Computed values

| formula | space group | case | theory | result |
|---|---|---|---|---|
| BaMg2AgGa | I4mm | - | WC | N(E) within ~0.4 eV of EF 0.652 states/eV per atom |
| Pt4PdZn5 | P4/mmm | - | r2SCAN | volume per atom 14.1 Å³ per atom |
| MgLaAu2Zn2(11-20) slab | P-3m1 | film thickness 8.9 Å | vdW-DF3-opt1 | N(E) within ~0.2 eV of EF 0.584 states/eV per atom |
| ZrMnGe | - | (001) film, about 14 Å thick (on the ordered crystal's own axes) | HSE06 | N(E) within ~0.2 eV of EF 0.379 states/eV per atom; spin polarization near EF -23.84 %; largest local magnetic moment (spin contribution) 3.406 μ_B |